Calculated properties

| Compound | Symmetry | Case | Method | Theoretical bandgap [eV] | experimental value |
|---|---|---|---|---|---|
| LaRh₃Ga₂ | P6/mmm, no. 191 | (0001)-plane biaxial strain: +1% | PBE | 0.00 | - |
| Co₂C | Pnnm, no. 58 | under +4.5% shear between [001] and [010] | PBEsol | 0.00 | - |
| Sr₂ZrRuO₆ | I4/m, no. 87 | under uniaxial strain of +1% in the [100] direction | PBE | 0.00 | - |
| Pb₂ScTaO₆ | P4/mmm, no. 123 | - | HSE03 | 2.89 | - |
| Si₃CGe₂ | Cm, no. 8 | (010)-plane biaxial strain: +1% | WC | 0.00 | - |
| LiH₂OCl | Cmcm, no. 63 | - | HSE06@PBE | 7.08 | - |
| Sr₂PbZrO₆ | Fm3̄m, no. 225 | - | PBE | 2.23 | - |
| cubic SrF₂ | - | pressure: 8 GPa | HSE06 | 9.41 | - |
| wurtzite AlSb | P6₃mc, no. 186 | -4.5% (0001) biaxial strain, out-of-plane dimension fixed | GLLB-SC | 1.57 | unstrained AlSb (zincblende, F-43m): band gap 1.6 eV (0 K) |
| Sc2GaAlS6 | R3 | +2% uniaxial strain along [0001], other dimensions held | B3LYP | 2.94 | - |
| Cd2Zn4S3Te3 | Cm | +3% biaxial strain in the (001) plane, other dimensions held | PBE | 0.41 | - |
| cubic Mg₂Si | - | - | PBE0@PBE | 1.16 | band gap 0.77 eV (cubic) |
| ScTaO₄ | P4̄m2, no. 115 | - | HSE06 | 4.07 | - |
| LaBrCl2 | Pm | - | PBE0@PBE | 6.87 | - |
| KLiTa₂O₆ | R32, no. 155 | pressure: 3 GPa | HSE06@PBE | 4.45 | - |
| GeSi₅ | P3m1, no. 156 | pressure: 3 GPa | HSE06 | 1.07 | - |
| Hf2Zr3O10 | C2/m | +4.5% shear strain between [001] and [010] | PBE0@PBE | 6.17 | - |
| Si₂CN₄ | Aea2, no. 41 | (001)-plane biaxial strain: -1% | PBEsol | 4.21 | - |
| cubic SrZrO3 | Pm-3m | - | revPBE | 3.21 | - |
| ZnSiO₃ | R32, no. 155 | (0001)-plane biaxial strain: +2% | GW (G₀W₀@PBE) | 5.07 | - |
| cubic RbPbBr3 | Pm-3m | - | HSE06@PBE | 2.12 | - |
| Sr₂TiPbO₆ | Amm2, no. 38 | pressure: 3 GPa | PBE | 1.04 | - |
| LaLuAl₂O₆ | P4/mmm, no. 123 | - | HSE06@PBE | 4.94 | - |
| Ti3Al5 | Pmmm | +3% biaxial strain in the (010) plane | r²SCAN | 0.00 | - |